Task: estimate the DFT-HSE06 result for Zn substituting for Nb in WC-type NbN (P-6m2) (25% Zn).
Answer: average DOS within approximately ±0.4 eV of the Fermi level 0.321 states/eV per atom

Task: estimate the LDA (VWN) result for the point defect Zr$_\text{Ta}$ (6-fold site) in Ta$_{3}$ZnC$_{2}$ (P6$_{3}$/mmc) (1 in 24).
Answer: average DOS within approximately ±0.4 eV of the Fermi level 0.395 states/eV per atom

Q: What does DFT-PBEsol give for the point defect Ag$_\text{Pt}$ in NbPtSi (Pnma) (1 in 8)?
A: The average DOS within approximately ±0.4 eV of the Fermi level is 0.553 states/eV per atom.

Q: What does BEEF-vdW give for the neutral point defect Ca$_\text{Zn}$ (5-fold site) in Ca$_{2}$Au$_{4}$Zn$_{3}$Sn (P$\bar{4}$m2) (30-atom cell)?
A: The average DOS within approximately ±0.4 eV of the Fermi level is 0.400 states/eV per atom.

Q: What does PBEsol+SOC give for L12 MnPt$_{3}$?
A: The average DOS within approximately ±0.4 eV of the Fermi level is 0.838 states/eV per atom, the highest spin magnetic moment among all atomic sites is 3.630 μ_B and the maximum absolute m$_{orb}$ over all atomic sites is 0.021 μ_B.
As measured, MnPt3 (Pm-3m) has an ordered moment of 3.64 μB (Cu3Au type, for Mn).

Task: estimate the DFT-PBEsol result for the point defect Hf$_\text{V}$ in VZn$_{7}$ (Fm$\bar{3}$m) (1 in 4).
Answer: average DOS within approximately ±0.4 eV of the Fermi level 0.488 states/eV per atom

Q: What does optB88-vdW give for MgScCo$_{4}$B$_{4}$ (P4/mmm)?
A: The average DOS within approximately ±0.4 eV of the Fermi level is 0.416 states/eV per atom.

Task: estimate the DFT-HSE06 result for the point defect Sn$_\text{Al}$ (next to 3 Ag and 9 Al) in AgAl (R$\bar{3}$m) (1 in 16) (remark: doubtful).
Answer: average DOS within approximately ±0.4 eV of the Fermi level 0.237 states/eV per atom